Calculated properties

With an optimally tuned hybrid (PBE-based, with a spin-orbit correction), we obtain for rhombohedral lutetium bromide (LuBr<sub>3</sub>) in R-3, rhombohedral a calculated excess of the least direct gap over the band gap, by the optimally tuned hybrid of 0.31 eV.
Calculations on β-calcium pentafluoroaluminate with an optimally tuned hybrid (PBE-based) yield a calculated excess of the least direct gap over the band gap, by the optimally tuned hybrid of 0.00 eV, a tuned share of exact exchange at short range of 48.9 % and a spread of the Wannier function that it's tuned on of 0.55 Å².
With an optimally tuned hybrid (PBE-based, with a spin-orbit correction), we obtain for palmierite-type strontium orthovanadate a calculated excess of the least direct gap over the band gap, by the optimally tuned hybrid of 0.19 eV.
With an optimally tuned hybrid (PBE-based, with a spin-orbit correction), we obtain for Ba3Hf2O7 in I4/mmm a calculated excess of the least direct gap over the band gap, by the optimally tuned hybrid of 0.03 eV.
Calculations on layered trirutile LiNbMoO<sub>6</sub> with an optimally tuned hybrid (PBE-based, with a spin-orbit correction) yield a calculated excess of the least direct gap over the band gap, by the optimally tuned hybrid of 0.09 eV.
With an optimally tuned hybrid (PBE-based, with a spin-orbit correction), we obtain for In3O4F in C2/m a calculated excess of the least direct gap over the band gap, by the optimally tuned hybrid of 0.46 eV.
Calculations on monoclinic potassium dititanate (K<sub>2</sub>Ti<sub>2</sub>O<sub>5</sub>) in C2/m, monoclinic with an optimally tuned hybrid (PBE-based) yield a calculated excess of the least direct gap over the band gap, by the optimally tuned hybrid of 0.02 eV, a tuned share of exact exchange at short range of 24.8 % and a spread of the Wannier function that it's tuned on of 1.12 Å².
With an optimally tuned hybrid (PBE-based, with a spin-orbit correction), we obtain for Na2SrAsH in P4/mbm a calculated excess of the least direct gap over the band gap, by the optimally tuned hybrid of 0.00 eV.